compound, case, functional, remark, instantaneous separation r between the projectile and its nearest neighbour at 21.4 fs [Å], instantaneous separation r between the projectile and its nearest neighbour at 26.1 fs [Å], instantaneous separation r between the projectile and its nearest neighbour at 34.9 fs [Å], instantaneous separation r between the projectile and its nearest neighbour at 39.1 fs [Å], instantaneous separation r between the projectile and its nearest neighbour at 43.3 fs [Å], instantaneous separation r between the projectile and its nearest neighbour at 52.1 fs [Å]
bare W(110), "one impact of a neutral 25 eV F atom, incident along the normal, on a line that passes 0.87 Å from W at the top and 0.84 Å from W 2.1 Å below the top, slab at 0 K, depths below the host's highest atom, negative above it", r²SCAN molecular dynamics, "one trajectory, not a mean", 1.67, 1.54, 2.26, 2.35, 2.50, 3.11